{"formula": "pair of bare Cu(111) and, as its reference, amorphous SiO2 with 4.1 OH/nm²", "case": "initial uptake of trichloro(cyclopentadienyl)hafnium after the inhibitor butanethiol (100 Pa; a full layer wherever it stays), precursor partial pressure 10 Pa", "xc": "transition-state theory on rev-vdW-DF2//r²SCAN+rVV10 (no better than guessing on published processes)", "remark": "this method missed its lab check on sticking probabilities; first steps on ideal surfaces, not a film's selectivity; one patch of a glass that a learned potential made; the limits are for a further step that takes 1 s or no time; the slab has a lower form; this approach missed its lab check on selectivity; uptake on Cu(111) is rough; uptake on SiO2 may be too low", "lower bound on the base-10 logarithm of the uptake rate on Cu(111) relative to SiO2 at 150 °C": -44.0, "lower bound on the base-10 logarithm of the uptake rate on Cu(111) relative to SiO2 at 250 °C": -35.3, "upper limit of the log10 uptake-rate ratio Cu(111)/SiO2 at 150 °C": -36.5, "upper limit of the log10 uptake-rate ratio Cu(111)/SiO2 at 250 °C": -29.3}